Simulation summary

According to r2SCAN meta-GGA, an O atom (bonded to 2 In and 1 Ga; 3.62 Å from the defect) at an O vacancy holding one H (charge -1; as H on metal; the missing O was bonded to 2 In and 2 Ga; nearest metals Ga at 1.8 Å, Ga at 2.3 Å, In at 2.5 Å, Zn at 3.4 Å and In at 3.5 Å) in amorphous InGaZnO4 (cooled at 270 K/ps) (remark: such values missed their lab check; a learned potential made the glass; the structure isn't a minimum in HSE06; it may ionize in a larger cell; metals trap two of the electrons, and in HSE06 such forms are almost never as stable as charge +1; includes a lasting rearrangement of the glass) has a quadrupole coupling C_Q of ¹⁷O of 4.82 MHz and a field-gradient asymmetry η of 0.25.
At the LAK on r2SCAN geometries level, an O atom (bonded to 3 In; 2.71 Å from the defect) at an O vacancy (charge 0; the missing O was bonded to 4 In; nearest metals In at 1.9 Å, In at 2.1 Å, In at 2.3 Å, In at 3.0 Å and Ga at 3.2 Å) in amorphous In-Ga-O with In:Ga = 3:1 (remark: such values missed their lab check; a learned potential made the glass; it may ionize in a larger cell) shows a quadrupole coupling C_Q of ¹⁷O of 4.36 MHz.
At the LAK on r2SCAN geometries level, an O atom (bonded to 1 Ga and 2 Zn; 2.89 Å from the defect) at an O vacancy (charge 0; the missing O was bonded to 2 In and 1 Ga; nearest metals Ga at 1.6 Å, In at 1.7 Å, In at 2.2 Å, Zn at 2.7 Å and Ga at 2.7 Å) in amorphous 1:3:2 indium-gallium-zinc oxide (remark: such values missed their lab check; a learned potential made the glass) shows a quadrupole coupling C_Q of ¹⁷O of 4.65 MHz.
According to r2SCAN meta-GGA, an O atom (bonded to 3 In; 3.35 Å from the defect) at an O vacancy (charge +2; the missing O was bonded to 3 In and 1 Zn; nearest metals In at 2.1 Å, In at 2.2 Å, Zn at 2.3 Å, In at 2.7 Å and Zn at 3.2 Å) in amorphous In-Zn-O with In:Zn = 2:1 (remark: such values missed their lab check; a learned potential made the glass; includes a lasting rearrangement of the glass) has a quadrupole coupling C_Q of ¹⁷O of 5.06 MHz and a field-gradient asymmetry η of 0.44.